Computed values

With GGA-PBEsol, we obtain for the Rh2O3(II)-type indium sesquioxide(010) surface (11.1 Å film) a surface energy per unit area of 1.43 J/m².
Calculations on the Co2Ni8Pt(100) surface [C2/m] (12.3 Å film) with BEEF-vdW (remark: doubtful: it includes the strain energy of another functional's geometry) yield a surface energy per unit area of 2.55 J/m².
With r²SCAN, we obtain for the (11-20) surface of RbNbCl6 [R-3] (9.4 Å film) a surface energy per unit area of 0.05 J/m².
With MACE-MPA-0 (machine-learned potential), we obtain for the HfInPtRh(100) surface [I-4m2] (4.2 Å film) a surface energy per unit area of 1.35 J/m².
Calculations on the (001) surface of InTaO4 [C2/m] (6.6 Å film) with r²SCAN yield a surface energy per unit area of 1.23 J/m².
Calculations on the LiO3Ru(11-20) surface [R-3c] (10.1 Å film) with r²SCAN yield a surface energy per unit area of 1.09 J/m².
Calculations on the CoCu7(010) surface [P21/m] (5.0 Å film) with HSEsol (remark: doubtful: it includes the strain energy of another functional's geometry) yield a surface energy per unit area of 1.82 J/m².
Calculations on the (001) surface of NbMo2 [I4/mmm] (14.3 Å film) with optPBE-vdW yield a surface energy per unit area of 3.66 J/m².
With optB88-vdW, we obtain for the epsilon-Au3In(001) surface (20.5 Å film) (remark: doubtful: it includes the strain energy of another functional's geometry) a surface energy per unit area of 0.74 J/m².
With HSE, we obtain for the C2CaRu2(100) surface [I4/mmm] (7.5 Å film) (remark: doubtful: it includes the strain energy of another functional's geometry) a surface energy per unit area of 1.38 J/m².
With HSE, we obtain for the CoPdSb2(10-10) surface [P-3m1] (10.3 Å film) (remark: doubtful: it includes the strain energy of another functional's geometry) a surface energy per unit area of 0.90 J/m².
With r²SCAN, we obtain for the N3WY(010) surface [Ama2] (14.5 Å film) a surface energy per unit area of 1.09 J/m².
With HSE, we obtain for the SbScSe(110) surface [P4/nmm] (5.4 Å film) (remark: doubtful: it includes the strain energy of another functional's geometry) a surface energy per unit area of 0.43 J/m².
Calculations on the (100) surface of SrIrPdGa2 [P4/nmm] (6.5 Å film) with r²SCAN yield a surface energy per unit area of 1.09 J/m².
Calculations on the GeHf2Nb(110) surface [P4/mmm] (7.4 Å film) with vdW-DF3-opt2 (remark: doubtful: it includes the strain energy of another functional's geometry) yield a surface energy per unit area of 1.92 J/m².
Calculations on the AgCu3(100) surface [P4/nmm] (8.2 Å film) with SG4 (remark: doubtful: it includes the strain energy of another functional's geometry) yield a surface energy per unit area of 1.62 J/m².